Calculated properties

Nb7Co6 [R-3m] by r²SCAN → density of states within about 0.4 eV of the Fermi level 1.026 states/eV per atom
monoclinic Co1 Ge1 Ni1 Si1 [No. 6], (001) biaxial strain, ε∥ = +2%, ε⊥ = 0 by GGA-PBE → density of states within about 0.4 eV of the Fermi level 0.469 states/eV per atom, energy relative to the unstrained cell 11.69 meV/atom, mean in-plane stress, positive in tension 6.804 GPa
orthorhombic Al3 Pd5 [No. 55] by r²SCAN → density of states within about 0.4 eV of the Fermi level 0.298 states/eV per atom
Fe2IrPd [P4/mmm], +1.6% biaxial strain in the (001) plane, other dimensions held by RPBE (remark: doubtful: the average over energy may be far from the value at the Fermi level itself, and can even change the other way) → density of states within about 0.4 eV of the Fermi level 0.759 states/eV per atom
orthorhombic O4 V1 Zr1 [No. 26] by r²SCAN → density of states within about 0.4 eV of the Fermi level 0.129 states/eV per atom, spin polarisation near the Fermi level 99.25 %, largest spin moment on one atom 0.778 μB
trigonal Pt3 Se10 Ti2 [No. 164], ε_biax = -1.2% in the (0001) plane by GFN1-xTB (tight binding) → density of states within about 0.4 eV of the Fermi level 0.848 states/eV per atom, energy relative to the unstrained cell 1.509 meV/atom, mean in-plane stress, positive in tension -0.890 GPa
hexagonal B7 N8 Sc1 [No. 187] by r2SCAN+SOC → density of states within about 0.4 eV of the Fermi level 0.082 states/eV per atom
monoclinic Al1 In1 Sb6 Tl4 [No. 8] by r2SCAN+rVV10 → density of states within about 0.4 eV of the Fermi level 0.098 states/eV per atom